DFT results

According to DFT (PBEsol), yttrium- and molybdenum-doped TiO2 anatase (2 Y and 1 Mo in place of titanium in 8 formula units) (lowest arrangement found, stress-free, space group P1, the ideal anatase cell's axes a ≤ b) (remark: the same calculation in r2SCAN+rVV10 missed its lab check; the anatase cell is partly reconstructed; the cell is polar, so this may be a frozen ferroelectric's response) has a soft-mode frequency along a of 224 cm-1, a soft-mode frequency along b of 62 cm-1, a soft-mode frequency along c of 146 cm-1, a soft-mode share of the ionic permittivity along a of 0.17, a soft-mode share of the ionic permittivity along b of 0.18 and a soft-mode share of the ionic permittivity along c of 0.11.
At the r2SCAN+rVV10 level, a supported Mo_3 cluster on a single layer of MoS2 (lowest form found, unreacted with the surface) (remark: this method missed its lab check; the flat form isn't level) shows a binding energy per atom against isolated adatoms (positive if bound) of 1.41 eV, an energy per atom relative to the bulk metal of 3.42 eV and a binding energy per atom against free atoms (positive if bound) of 2.56 eV.
At the r2SCAN + transition-state theory with a kT/h prefactor level, an interface-adjacent O vacancy for o-Hf0.5Zr0.5O2(100) on a-SiO2 (5.9 Å into the orthorhombic Hf0.5Zr0.5O2 from interface 1, total charge +1, reaction: H in the O vacancy → the vacancy + H on a nearby anion) (remark: one path at one site in one model; not checked against measurements) shows a log10 of the zero-point-corrected forward rate per second (at 125 °C) of -23.9 and a log10 of the zero-point-corrected forward rate per second (at 400 °C) of -8.6.
According to r2SCAN+rVV10, one H2O molecule in organosilica glass (SiCOH) with equimolar CH3 and Si (model composition Si22C22O33H66) (at one cell's lowest site, centred 2.04 Å from the nearest atom of the undisturbed glass, closest contact H to O 1.90 Å) (remark: not checked against measurements; the glass is a bond-switching model) has a solution energy (from the free gas, negative if bound) of -0.57 eV and a zero-point correction to the solution energy of 0.10 eV.
According to DFT (PBEsol), w-GaN:B with B at 2.08% of cation sites (stress-free, one quasi-random Ga47BN48 cell) (remark: not checked against measurements) has an electromechanical coupling kt² of 1.4 %.
At the r2SCAN+rVV10 with PBEsol's Born charges and ε∞ level, rutile TiO2 with 4 interstitial H and 1 Ti vacancy in 16 formula units (lowest arrangement found, stress-free, space group C2/m, the ideal rutile cell's axes a ≤ b, single domain at 0 K and fixed strain) (remark: this method missed its lab check; functionals disagree on whether it's polar; undoped rutile TiO2 comes out much too soft) shows a permittivity between fields of ±1 MV/cm (along c) of 216, a polarization induced by 1 MV/cm (along c) of 19.02 μC/cm² and an energy density stored at 1 MV/cm (along c) of 7.88 J/cm³.
At the transition-state theory with Eckart tunneling on ωB97M-V//ωB97X-D3(BJ) level, the gas-phase reaction CoCp(CO)2 + Si(NH2)4 → Co(NHSi(NH2)3)(CO)2 + CpH (second reactant: a molecular model of an amino group; surface modeled: silicon nitride) (remark: not checked against measurements; another of the model's groups binds in the highest saddle, which may lie too low; needs a change of spin, so may be far slower) shows a log10 of the rate constant in cm³ molecule⁻¹ s⁻¹ (100 °C, triplet path, high-pressure limit) of -31.7, a log10 of the rate constant in cm³ molecule⁻¹ s⁻¹ (200 °C, triplet path, high-pressure limit) of -28.0, a log10 of the rate constant in cm³ molecule⁻¹ s⁻¹ (300 °C, triplet path, high-pressure limit) of -25.5 and a log10 of the rate constant in cm³ molecule⁻¹ s⁻¹ (400 °C, triplet path, high-pressure limit) of -23.8.
At the r2SCAN+rVV10//PBE0-D3(BJ) level, the gas-phase reaction Sc(Me-amd)3 → Sc(Me-amd)2 + Me-amd (Me-amd: N,N'-dimethylacetamidinate) (remark: not checked against measurements) shows a reaction enthalpy at 298 K of 430.7 kJ/mol.